## ordered In0.5Ga0.5Se, 2D sheet
PBE+D3(BJ) results
formation energy: -0.42 eV per atom

## FeCo3 (Pmm2, No. 25)
MEAM (force field) results
volume: 11.3 Å³ per atom

## ordered In0.5Ga0.5S, 2D sheet, 2L, θ = 0°, S-over-hollow registry
HSE06@PBE results
remark: doubtful
electron affinity: 4.57 eV

## NbCrAlC (P63mc)
r2SCAN meta-GGA results
density of states within about 0.4 eV of the Fermi level: 0.519 states/eV per atom

## HfTiSiGe (Pmmm, No. 47), (1,1) superlattice
vdW-DF2 results
remark: doubtful: it relaxed to a cell whose proportions differ from the given one's by over 8%
calculated band gap: 0.00 eV

## HCaOCl (P63mc)
r2SCAN+D3(BJ) results
mean electron effective mass: 0.42 electron masses

## CoPd2Ni2 (R3m, No. 160)
DFT (PBE) results
density of states within about 0.4 eV of the Fermi level: 1.279 states/eV per atom
spin polarisation near the Fermi level: -64.41 %
largest spin moment on one atom: 1.917 μB

## FeCoSb2PS (Pm), 1 + 1 superlattice
TPSS results
density of states within about 0.4 eV of the Fermi level: 0.366 states/eV per atom
spin polarisation near the Fermi level: -20.29 %
largest spin moment on one atom: 0.828 μB

## TaNbW2Ge2Si6 (Pm, No. 6), (1,1) superlattice
r2SCAN meta-GGA results
mean distance from Nb to its 10 nearest neighbours: 2.694 Å
mean distance from Ta to its 10 nearest neighbours: 2.697 Å

## MnCoPtNi (Pmmm, No. 47)
DFT (PBE) results
density of states within about 0.4 eV of the Fermi level: 1.186 states/eV per atom
spin polarisation near the Fermi level: -7.93 %
largest spin moment on one atom: 3.236 μB

## HfSTe (P3m1, No. 156)
DFT (PBEsol) results
density of states within about 0.4 eV of the Fermi level: 0.232 states/eV per atom

## HfZrSnSiO8 (I-4m2, No. 119), (1,1) superlattice
MACE-MPA-0 (machine-learned potential) results
volume: 12.5 Å³ per atom

## ordered ZrSe0.5Te1.5 (P3m1, No. 156)
PBE+D3(BJ) results
calculated band gap: 0.00 eV

## Ti4P2IBr (P-6m2, No. 187), (2,2) superlattice
revTPSS results
density of states within about 0.4 eV of the Fermi level: 0.492 states/eV per atom

## FeRuSiP (Pm), 1 + 1 superlattice
r2SCAN meta-GGA results
remark: doubtful: it includes the strain energy of another functional's geometry
formation energy: -0.41 eV per atom

## BiSbSe3, 2D sheet
MS2 results
calculated smallest direct gap: 1.145 eV

## Sb2Se2Te, 2D sheet, parallel-stacked bilayer, Se on top of Se
DFT-LDA results
remark: doubtful
electron affinity: 4.57 eV

## PtNiGe2 (Pmc21, No. 26)
LDA (VWN) results
density of states within about 0.4 eV of the Fermi level: 0.312 states/eV per atom

## WTiIr2 (Pmm2, No. 25)
DFT (PBE) results
remark: doubtful: it includes the strain energy of another functional's geometry
formation energy: -0.49 eV per atom

## TiSnO4 (Cmmm, No. 65), (1,1) superlattice
DFT-LDA results
volume: 10.9 Å³ per atom

## ordered Mg0.25Cd0.75Se (P-43m, No. 215)
HSE06@PBE results
calculated band gap: 1.76 eV

## WSe2, sheet, two layers, parallel, Se over Se
PBE+D3(BJ) results
lattice constant a: 3.280 Å
mean distance to the nearest neighbour: 2.536 Å
height between the outermost atoms: 10.39 Å
spacing of the two layers' centres: 7.022 Å

## Bi2S3, 2D sheet
PBE+D3(BJ) results
formation energy: -0.42 eV per atom

## HfZrMo2N4 (P-6m2, No. 187), (1,1) superlattice
DFT (PBE) results
calculated band gap: 0.00 eV